Task: estimate the GGA-PBEsol result for MgHfSiO5 (Cc, no. 9).
Answer: formation enthalpy -3.06 eV/atom

Task: estimate the GGA-PBEsol result for Zr2B (R3m, no. 160).
Answer: formation enthalpy -0.50 eV/atom

Task: estimate the HSE result for LaPt3Cu2 (P6/mmm) (remark: doubtful: it includes the strain energy of another functional's geometry).
Answer: formation enthalpy -0.77 eV/atom

Task: estimate the GGA-PBEsol result for TaNbRuCu (P2/m).
Answer: formation enthalpy -0.07 eV/atom

Q: What does OFR2 give for BaY2Se3 (P-3m1, no. 164)?
A: The formation enthalpy is -2.02 eV/atom.

Q: What does HSE give for ordered Hg0.5Cd0.5S0.5Se0.5 (R3m, no. 160)?
A: The formation enthalpy is -0.49 eV/atom.

Task: estimate the r2SCAN+D3(BJ)-ATM result for ordered Sr0.25Ca0.75RhSn (I4mm, no. 107).
Answer: formation enthalpy -0.73 eV/atom

Task: estimate the r²SCAN result for TiW2Ru (Immm, no. 71).
Answer: formation enthalpy -0.20 eV/atom